DFT results

## Cd3SiO5 [P4/nmm], (001) surface, ending in half a plane of Cd over O
r2SCAN results
surface energy σ: 1.19 J m⁻²